Q: What does PET-MAD-S 1.6 (machine-learned potential) give for L12 Au3Cu?
A: The lowest q = 0 optical phonon frequency ν_opt (minus sign if imaginary) is 79.65 cm-1.

Task: estimate the HSE06 result for PtNi2Ge3 [P4/mmm, No. 123].
Answer: V/N 13.6 A^3/atom

Q: What does HSE06 give for Sn2MoS2Se4 [P-3m1] (remark: doubtful: it includes the strain energy of another functional's geometry)?
A: The E_f is -0.37 eV per atom.

Task: estimate the r²SCAN result for AlScGe2O7 [C2, No. 5].
Answer: V/N 11.3 A^3/atom

Q: What does PBEsol give for LiPd5As [P4/mmm, No. 123]?
A: The V/N is 15.0 A^3/atom.

Task: estimate the rSCAN result for ScAl2B6 [P6/mmm, No. 191].
Answer: E_f -0.36 eV per atom

Q: What does TM give for AlB4N5 [I-4]?
A: The E_f is -1.11 eV per atom.

Q: What does HSE06 give for Ba2Fe2OSe2F2 [I4/mmm] (remark: doubtful)?
A: The calculated band gap is 1.95 eV.

Task: estimate the HSE06 result for CdAu2Al [P4/mmm, No. 123] (remark: without LO-TO splitting).
Answer: maximum zone-center phonon frequency (no LO-TO splitting) 226 cm-1

Task: estimate the PBEsol result for BaMn2Sn2 [I4/mmm] (+1.5% shear strain between [100] and [001]).
Answer: density of states within about 0.2 eV of the Fermi energy 0.374 states/eV per atom and maximum local spin moment 3.591 μB

Q: What does optB88-vdW give for VFe2ZnN [P4/mmm, No. 123] (remark: not the ground state; doubtful)?
A: The V/N is 11.0 A^3/atom.

Q: What does PBEsol give for Rb2K2CdP2 [R-3m, No. 166]?
A: The electron effective mass m* is 0.26 m_e.